{"formula": "intermetallic SrRuZn", "sg": "P6̄m2", "xc": "r2SCAN", "phonon-limited in-plane resistivity ρab at room temperature [μΩ cm]": 26.93, "ρc (phonon-limited, 300 K) [μΩ cm]": 19.48, "EPC constant λ": 0.268, "mean free path of electrons at room temperature [nm]": 7.549}
{"formula": "Sc2SnTe", "sg": "R3m", "xc": "r2SCAN", "remark": "doubtful", "phonon-limited in-plane resistivity ρab at room temperature [μΩ cm]": 44.17, "ρc (phonon-limited, 300 K) [μΩ cm]": 38.77, "EPC constant λ": 0.145, "mean free path of electrons at room temperature [nm]": 14.42}
{"formula": "magnesium platinum silicide (Mg₂PtSi)", "sg": "P6₃/mmc", "case": "with the lattice vectors of Mg₂PtAl", "xc": "PBEsol", "phonon-limited in-plane resistivity ρab at room temperature [μΩ cm]": 11.72, "ρc (phonon-limited, 300 K) [μΩ cm]": 75.36, "EPC constant λ": 0.293, "mean free path of electrons at room temperature [nm]": 13.61}
{"formula": "Mg₂Hf₄CN", "sg": "P3̄m1", "case": "with the lattice vectors of Mg₂Ti₄CN", "xc": "r2SCAN", "phonon-limited in-plane resistivity ρab at room temperature [μΩ cm]": 18.99, "ρc (phonon-limited, 300 K) [μΩ cm]": 37.70, "EPC constant λ": 0.296, "mean free path of electrons at room temperature [nm]": 6.989}
{"formula": "Ta2Ti4C3N3", "sg": "P3m1", "xc": "r2SCAN", "phonon-limited in-plane resistivity ρab at room temperature [μΩ cm]": 52.93, "ρc (phonon-limited, 300 K) [μΩ cm]": 44.39, "EPC constant λ": 0.599, "mean free path of electrons at room temperature [nm]": 4.108}
{"formula": "intermetallic Rh₃Zn", "sg": "P4/mmm", "xc": "r2SCAN", "phonon-limited in-plane resistivity ρab at room temperature [μΩ cm]": 10.22, "ρc (phonon-limited, 300 K) [μΩ cm]": 16.30, "EPC constant λ": 0.326, "mean free path of electrons at room temperature [nm]": 6.965}
{"formula": "intermetallic Y₂Ru₃Ni", "sg": "R3̄m", "case": "with the lattice vectors of Sc₂Ru₃Ni", "xc": "r2SCAN", "phonon-limited in-plane resistivity ρab at room temperature [μΩ cm]": 20.18, "ρc (phonon-limited, 300 K) [μΩ cm]": 93.02, "EPC constant λ": 0.400, "mean free path of electrons at room temperature [nm]": 8.008}
{"formula": "intermetallic PtAu", "sg": "P4/nmm", "case": "(2+2) SL", "xc": "PBEsol", "phonon-limited in-plane resistivity ρab at room temperature [μΩ cm]": 9.506, "ρc (phonon-limited, 300 K) [μΩ cm]": 12.39, "EPC constant λ": 0.423, "mean free path of electrons at room temperature [nm]": 11.52, "experiment": "Au0.5Pt0.5 (alloy): resistivity = 43.5 μΩ cm (quenched single-phase solid solution, approximate maximum near 50% Au)"}